Calculated properties

Crystal & System & Theory & Remark & Result \\
\hline
(0001) surface of α-Al$_2$O$_3$, hydroxylated with 15.3 bridging OH per nm² & reaction O-H* + SiH2(NMe2)2 → O-SiH2(NMe2)* + HNMe2 (first ligand exchange), simulation cell of area 1.37 nm² & r2SCAN+rVV10 & - & zero-point correction to the activation barrier (from the adsorbed state) -0.08 eV; zero-point correction to the transition-state energy (relative to the separated reactants) -0.09 eV; zero-point correction to the adsorption energy before reaction -0.01 eV; zero-point correction to the reaction energy (from the separated reactants to the separated products) 0.04 eV \\
(101) face of α-cristobalite (SiO$_2$) bearing 4.9 single silanols (≡Si–OH) per square nanometre & reaction O-Sn(iPr)(NMe2)2* + H2O → O-Sn(iPr)(NMe2)(OH)* + HNMe2 (co-reactant's ligand exchange; following O-H* + Sn(iPr)(NMe2)3 → O-Sn(iPr)(NMe2)2* + HNMe2; the grafted Sn is bonded to one O of the surface), simulation cell of area 1.63 nm² & r2SCAN+rVV10 & - & zero-point correction to the activation barrier (from the adsorbed state) -0.06 eV; zero-point correction to the transition-state energy (relative to the separated reactants) 0.06 eV; zero-point correction to the adsorption energy before reaction 0.12 eV; zero-point correction to the reaction energy (from the separated reactants to the separated products) 0.09 eV \\
(110) facet of ZnF$_2$ & ligand transfer F* + Zn(CH3)2 → CH3* + ZnF(CH3), which hands CH3 to a top Zn atom (originally bonded to 5 F), cell area 1.65 nm² & r2SCAN+rVV10 & - & zero-point correction to the activation barrier (from the adsorbed state) 0.00 eV; zero-point correction to the transition-state energy (relative to the separated reactants) 0.03 eV; zero-point correction to the adsorption energy before reaction 0.04 eV; zero-point correction to the reaction energy (from the separated reactants to the separated products) 0.00 eV \\
H-terminated Ge(110) (one H per surface Ge atom) & etch step (*Ge)(*GeH)2GeH + HF(g) + H2O(g) → (*GeH)2GeHF + *GeH + H2O(g) (HF breaking the Ge-Ge back bond, with H2O as the proton's relay), in-plane cell area of 1.36 nm² & r2SCAN+rVV10 & - & zero-point correction to the activation barrier (from the adsorbed state) 0.00 eV; zero-point correction to the transition-state energy (relative to the separated reactants) 0.13 eV; zero-point correction to the co-adsorption energy of both molecules before reaction 0.13 eV; zero-point correction to the reaction energy (from the separated reactants to the separated products) 0.00 eV \\
(0001) facet of LaF$_3$ & ligand transfer F* + B(NMe2)3 → NMe2* + BF(NMe2)2, which hands NMe2 to a top La atom (originally bonded to 9 F), cell area 1.33 nm² & r2SCAN+rVV10 & other bonds change too & zero-point correction to the activation barrier (from the adsorbed state) -0.05 eV; zero-point correction to the transition-state energy (relative to the separated reactants) -0.04 eV; zero-point correction to the reaction energy (from the separated reactants to the separated products) -0.03 eV \\
Si(100)-(2×1), with one NH2 and one H on each dimer, and every NH2 on the same side of the row & etch step (*Si)2(*SiH)Si(NH2) + HBr(g) → (*Si)2SiBr(NH2) + *SiH2 (HBr breaking the Si-Si dimer bond), 1.18 nm² cell & r2SCAN+rVV10 & a proton is already shared or passed in the adsorbed state & zero-point correction to the activation barrier (from the adsorbed state) -0.22 eV; zero-point correction to the adsorption energy before reaction 0.19 eV \\
hydroxylated monoclinic HfO$_2$ ($\bar{1}$11) with terminal and bridging OH densities of 2.3 and 2.3 nm⁻² respectively & reaction OH* + tBuOH → OtBu* + H2O (surface group's replacement), simulation cell of area 1.31 nm² & r2SCAN+rVV10 & - & zero-point correction to the activation barrier (from the adsorbed state) -0.12 eV; zero-point correction to the transition-state energy (relative to the separated reactants) -0.09 eV; zero-point correction to the adsorption energy before reaction 0.03 eV; zero-point correction to the reaction energy (from the separated reactants to the separated products) -0.11 eV \\
α-AlF$_3$(01$\bar{1}$2) with one extra AlF$_3$ formula unit & ligand transfer F* + HI → I* + HF, which hands I to the added Al atom (originally bonded to 5 F), cell area 1.92 nm² & r2SCAN+rVV10 & - & zero-point correction to the activation barrier (from the adsorbed state) -0.05 eV; zero-point correction to the transition-state energy (relative to the separated reactants) 0.00 eV; zero-point correction to the adsorption energy before reaction 0.06 eV; zero-point correction to the reaction energy (from the separated reactants to the separated products) 0.05 eV \\